Task: estimate the ωB97M-V/SMD//B3LYP-D4 with no outer waters result for [In(C3H4N2)(H2O)5]³⁺(aq) (octahedral, singlet, ligand bound by 1 ring N, protonated at ring N; ligand, in any protonation state: pyrazole) (remark: a structure keeps a stray imaginary mode).
Answer: intrinsic atomic orbital charge on In 1.71 e, intrinsic atomic orbital charge on the pyrazole ligand 0.31 e, mean intrinsic atomic orbital charge per water ligand 0.20 e and intrinsic atomic orbital charge on the most positive H 0.450 e

Task: estimate the HSE06 on r2SCAN+rVV10 geometries result for wurtzite MgS, 180° domain wall, (10-10) wall plane (zigzag inversion domain boundary of IDB* type, (0001) biaxial strain of -3%) (remark: not checked against measurements; small changes of the gap are unreliable).
Answer: calculated band gap (of a single domain, on the supercell's k-mesh) 4.63 eV, calculated band gap (with the walls, on the supercell's k-mesh) 4.68 eV, valence band edge relative to a single domain's -0.01 eV and conduction band edge relative to a single domain's 0.03 eV

Q: What does DFT-HSE06 give for the complex formed by substitutional Sn and interstitial Si in c-silicon (charge +1, spin 1/2, about Cs symmetry, nucleus: Si with 4 Si at 2.35 to 2.38 Å, 3.06 Å from the atom with the most spin, mean of 2 alike) (remark: this charge is never the stable one; the isotropic part lacks core polarization)?
A: The isotropic ²⁹Si hyperfine coupling a is -18.2 MHz and the axial ²⁹Si hyperfine coupling b (A∥ = a + 2b) is -1.48 MHz.

Task: estimate the RPBE on rescaled r2SCAN geometries result for the Mn_Co–Mn_Co defect pair in Co (cobalt) (Fm-3m) (108-site supercell, 4.31 Å apart, on lattice sites 4.30 Å apart, sharing 2 host neighbours, parallel moments) (remark: the same calculation in r2SCAN missed its lab check on indium's pairs in Cu and Ag).
Answer: binding energy (positive if they attract) -0.033 eV

Q: What does r2SCAN+rVV10//PBE0-D3(BJ) give for the gas-phase reaction SiH3OCH(CH2N(CH3)2)(CH3) → Hdmap + SiH2 (Hdmap: 1-dimethylamino-2-propanol) (remark: the same calculation in ωB97M-V missed its lab check on main-group barriers; the saddle lies below the separated products)?
A: The activation enthalpy at 298 K (one step) is 247.5 kJ/mol.

Q: What does harmonic transition-state theory on optB88-vdW//rev-vdW-DF2 give for the reaction Ru(cymene)(tmm)* + O* → Ru(cyclo[C(CH(CH3)2)CHCHC(CH2)CHCH])(tmm)* + OH* on Ru(0001) (cymene: p-cymene, tmm: trimethylenemethane) (remark: the same calculation in rev-vdW-DF2 missed its lab check on barriers)?
A: The log10 of the forward rate constant in s⁻¹ (200 °C, per site at unit coverages) is -1.9, the log10 of the forward rate constant in s⁻¹ (300 °C, per site at unit coverages) is 0.7, the log10 of the forward rate constant in s⁻¹ (400 °C, per site at unit coverages) is 2.5 and the log10 of the backward rate constant in s⁻¹ (300 °C, per site at unit coverages) is -20.0.

Q: What does harmonic transition-state theory on RPBE//rev-vdW-DF2 give for CH3Cl(ads) → CH3(ads) + Cl(ads) on Si-terminated PtSi(011) (axes b < a < c) (remark: the reactant is unbound in this method, so this means little)?
A: The log10 of the forward rate constant in s⁻¹ (200 °C) is 6.3, the log10 of the forward rate constant in s⁻¹ (300 °C) is 7.4 and the log10 of the forward rate constant in s⁻¹ (400 °C) is 8.1.

Task: estimate the rev-vdW-DF2 result for H at a subsurface interstitial site of Al-terminated RuAl(100) (adsorbate density 9.8 H nm⁻² (7/cell), lowest-energy subsurface position of the weakest-bound atom for depths down to 2.15 Å, remaining adsorbates on the surface).
Answer: vibrational frequency of H in the fixed host (lowest of three modes) 1010 cm⁻¹, vibrational frequency of H in the fixed host (middle of three modes) 1160 cm⁻¹ and vibrational frequency of H in the fixed host (highest of three modes) 1667 cm⁻¹

Q: What does transition-state theory on r2SCAN+rVV10 give for the reaction Si-CH3 + H2 → Si-H + CH4 of one molecule with one Si-CH3 bond in Si36N22C28H54 model of a-SiCN:H at 39 at% H (for one 1.87 Å Si–C bond selected for low transition-state energy, attacked Si coordinated by 2 N and 2 C, leaving C by 3 H and 1 Si, at 109°, 110° and 114° to the breaking bond) (remark: not checked against measurements; the glass is a bond-switching model; other bonds change too; no tunnelling or back reaction)?
A: The log10 of the prefactor in s⁻¹ (including the zero-point term, 25 °C) is 10.3, the log10 of the rate constant in s⁻¹ (once the molecule is beside the bond, 400 °C) is -9.7, the log10 of the rate per bond in s⁻¹ (in equilibrium with the gas at 1 bar, 400 °C) is -13.1, the log10 of the prefactor in s⁻¹ (including the zero-point term, 400 °C) is 10.1, the log10 of the rate constant in s⁻¹ (once the molecule is beside the bond, 900 °C) is -1.4 and the log10 of the rate per bond in s⁻¹ (in equilibrium with the gas at 1 bar, 900 °C) is -4.8.

Q: What does r2SCAN-D4//PBE0-D3(BJ) give for the gas-phase reaction Ti(iPr)4 → Ti(iPr)3 + iPr?
A: The bond dissociation enthalpy at 298 K is 228.9 kJ/mol.

Task: estimate the DFT-r2SCAN result for an O atom (bonded to 2 Ga and 1 Zn; 4.00 Å from the defect) at interstitial H (charge -1; as a hydroxyl; nearest metals Zn at 2.4 Å, Zn at 2.5 Å, Zn at 2.6 Å, Zn at 2.8 Å and Ga at 2.8 Å) in amorphous Ga-Zn mixed oxide with a molar Ga-to-Zn ratio of 2:1 (remark: not checked against measurements; a learned potential made the glass; metals trap two of the electrons, and in HSE06 such forms are almost never as stable as charge +1; includes a lasting rearrangement of the glass; without the cell's charged background, about 0.2 eV higher per unit of positive charge; with the core hole its sign may differ).
Answer: initial-state O 1s binding-energy shift (relative to its element's mean in the defect-free film) -0.26 eV and initial-state O 1s binding-energy shift (relative to the same atom without the defect) 0.21 eV

Task: estimate the ωB97M-V//ωB97X-D3(BJ) result for FeF(CO)2⁺ → F⁺ + Fe(CO)2 in the gas phase (remark: not checked against measurements; the double hybrid and the other functionals disagree).
Answer: dissociation energy at 0 K 15.06 eV

Task: estimate the optB88-vdW//rev-vdW-DF2 result for the reaction CH3CH2CH* → CH3CH2C* + H* on Si-terminated Mo3Si(110) (remark: not checked against measurements).
Answer: reaction energy (each species adsorbed separately) 0.31 eV

Q: What does DFT-r2SCAN give for an O atom (bonded to 2 In and 2 Ga; 3.67 Å from the defect) at interstitial H (charge -1; as H on metal; nearest metals Zn at 1.7 Å, Ga at 1.7 Å, Zn at 2.7 Å, Ga at 3.2 Å and Ga at 3.2 Å) in amorphous InGaZnO4 (remark: such values missed their lab check; a learned potential made the glass; usually not the lowest form at this charge)?
A: The quadrupole coupling C_Q of ¹⁷O is 2.68 MHz and the field-gradient asymmetry η is 0.09.

Q: What does DFT-r2SCAN give for the Σ21 (4-21)[11-2] symmetric tilt grain boundary in CsCl-type RhAl?
A: The radius of the largest interstitial hole, to the nearest nucleus is 2.21 Å.

Task: estimate the B2GP-PLYP-D3(BJ)//ωB97X-D3(BJ) result for the gas-phase ion-pair formation e⁻ + Te(OH)(OMe) → Te(OMe)⁺ + OH⁻ + e⁻ (remark: not checked against measurements).
Answer: thermochemical threshold energy at 0 K 9.31 eV

Q: What does DFT-HSE06 give for Nb on the In site in ZB indium phosphide (neutral defect with 2 unpaired electrons) (remark: from a small supercell, whose images affect the defect strongly)?
A: The on-site force constant of Nb (in any direction) is 13.3 eV/Å².

Q: What does r2SCAN+rVV10//rev-vdW-DF2 give for C2H5 on the (111) surface of copper (remark: the same calculation in rev-vdW-DF2 missed its lab check)?
A: The formation energy (against CH4(g) and H2(g)) is 1.57 eV.

Task: estimate the harmonic transition-state theory on RPBE//rev-vdW-DF2 result for the dissociation of adsorbed CH3OH into adsorbed CH3O and H on Mo(321).
Answer: log10 of the forward rate constant in s⁻¹ (200 °C) 10.3, log10 of the forward rate constant in s⁻¹ (300 °C) 10.8, log10 of the forward rate constant in s⁻¹ (400 °C) 11.2, log10 of the backward rate constant in s⁻¹ (300 °C, per site at unit coverages) -4.9 and log10 of the reaction probability per collision from the gas (300 °C) -1.9

Task: estimate the r2SCAN+rVV10 result for layered hexagonal phase of GaN containing magnesium at 25% and zirconium at 25% of the cation sites, constrained to stay flat (unstressed, disorder represented by a single Ga24Mg12Zr12N48 quasirandom cell) (remark: not checked against measurements).
Answer: energy relative to the wurtzite phase 119.4 meV per formula unit

Task: estimate the PBE0-D3(BJ)//ωB97X-D3(BJ) result for gaseous Ir(CO)(NH3) (name: ammine(carbonyl)iridium) (remark: not checked against measurements; includes a large, rough spin-orbit shift).
Answer: vertical electron affinity 0.38 eV, adiabatic electron affinity 0.52 eV and anion vertical detachment energy 0.56 eV

Task: estimate the HSE06 ΔSCF on r2SCAN+rVV10 geometries result for a C atom (in a molecule with no bond to the surface; bonded to H and 2 C; one of 5 alike) of intact adsorbed SiPh(OMe)3 on α-cristobalite SiO2(101) slab with single (Q3) silanols at a coverage of 4.9 nm⁻² (adsorbate coverage of 0.61 per nm²) (remark: its lab check passed, but had no case like this).
Answer: core-level C 1s binding energy (from the vacuum level of the adsorbate-free surface, calibrated to one measured line) 291.03 eV

Task: estimate the RPBE//rev-vdW-DF2 result for WCl4 (C2/m) (remark: not checked against measurements; has imaginary modes).
Answer: harmonic free energy of formation at 200 °C (from solid W and Cl2 gas at 1 bar) -0.411 eV/atom, harmonic free energy of formation at 300 °C (from solid W and Cl2 gas at 1 bar) -0.347 eV/atom and harmonic free energy of formation at 400 °C (from solid W and Cl2 gas at 1 bar) -0.283 eV/atom

Task: estimate the LAK + Boltzmann transport with a constant mean free path result for CsCl-type CaHg (at the r2SCAN equilibrium geometry) (remark: the same calculation in r2SCAN missed its lab check; the mean Hall coefficient's sign depends on the scattering that is assumed).
Answer: ordinary weak-field Hall coefficient at 295 K (negative if electron-like) 0.368 ×10⁻¹⁰ m³/C

Q: What does ωB97M-V//PBE0-D3(BJ) give for the gas-phase reaction AsH2(OtBu) → AsH2 + OtBu (remark: not checked against measurements)?
A: The bond dissociation enthalpy at 298 K is 270.4 kJ/mol, the Gibbs energy of reaction at 298 K and 1 bar is 221 kJ/mol, the Gibbs energy of reaction at 500 K and 1 bar is 186 kJ/mol and the Gibbs energy of reaction at 700 K and 1 bar is 152 kJ/mol.

Q: What does DD-r2SCAN + one-dimensional multiphonon theory with HSE06 coupling give for a vacancy of Si in β-Si3N4 (P63/m) (net spin 2 μB at charge 0 and 1 μB at charge -1) (remark: from an extrapolated curve; near or past the s-wave limit, so it only shows fast capture; such values missed their lab check badly, and real capture can be far faster)?
A: The direct multiphonon capture cross-section at 300 K (hole capture at charge -1) is 9.2e-15 cm².

Task: estimate the DFT (LDA) result for Zn/Ti co-substituted wurtzite AlN with cation-site fractions of 8.33% Zn and 8.33% Ti ((0001) film, -2% biaxial strain, one Al40Zn4Ti4N48 SQS, single-domain) (remark: the same calculation in r2SCAN+rVV10 missed its lab check).
Answer: piezoelectric constant d33,f of a clamped film (along its normal) 3.80 pm/V

Q: What does ωB97X-D3(BJ) give for the gas-phase ligand exchange SiH3N(CH3)2 + Al(C2H5)3 → SiH2(CH2CH3)(N(CH3)2) + AlH(C2H5)2?
A: The activation entropy at 298 K and 1 bar (from separated reactants, singlet path) is -215.2 J/(mol K) and the zero-point contribution to the activation enthalpy (from separated reactants, singlet path) is 14.9 kJ/mol.

Task: estimate the rev-vdW-DF2 result for a cluster of 4 Rh atoms on a 1L h-BN sheet (minimum-energy configuration found, non-reacted with the surface) (remark: the same calculation in r2SCAN+rVV10 missed its lab check).
Answer: binding energy per atom against isolated adatoms (positive if bound) 1.87 eV, energy to detach one atom as an isolated adatom 3.30 eV, energy per atom relative to the bulk metal 2.89 eV, binding energy per atom against free atoms (positive if bound) 3.22 eV and energy to split into adsorbed clusters of 2 and 2 atoms 3.78 eV

Task: estimate the CCSD(T)//ωB97X-D3(BJ) result for the gas-phase protolysis Pt(CH3)2(CO)2 + HCl → Pt(CH3)Cl(CO)2 + CH4 (remark: the same calculation in ωB97M-V missed its lab check on transition metals' reaction enthalpies).
Answer: reaction enthalpy at 298 K -96.7 kJ/mol

Q: What does B2GP-PLYP-D3(BJ)//ωB97X-D3(BJ) give for gaseous PGMEA (name: 1-methoxy-2-propyl acetate)?
A: The vertical ionization energy is 10.03 eV.

Q: What does a collision-limit estimate on ωB97M-V//PBE0-D3(BJ) give for the gas-phase reaction Cu(acac)(C2H4) → Cu(acac) + C2H4 (acac: acetylacetonato) (remark: not checked against measurements)?
A: The log10 of an upper bound on the high-pressure rate constant in s⁻¹ (200 °C) is 2.3, the log10 of an upper bound on the high-pressure rate constant in s⁻¹ (300 °C) is 5.1 and the log10 of an upper bound on the high-pressure rate constant in s⁻¹ (400 °C) is 7.0.